Q: What does HSE06 give for Mnᵢ in baddeleyite-type HfO₂ (in the lowest-energy configuration along its migration path) (remark: the supercell may bias an open shell's anisotropy; not checked against measurements)?
A: The lowest eigenvalue of the elastic dipole tensor in charge state +2, with the Fermi level at the VBM (positive for lattice expansion) is 4.0 eV, the elastic dipole P_mid (intermediate eigenvalue, positive for outward expansion of the crystal), charge +2, EF = VBM is 10.4 eV and the largest principal elastic dipole component, q = +2, Fermi level referenced to and set at the VBM (positive sign for lattice dilation) is 15.1 eV.